Simulation summary

r2SCAN gives Al5NP4 in R3m a calculated E_g of 1.03 eV.
DSH gives Co4P4SeS3 in No. 146 a calculated min. direct gap of 2.503 eV.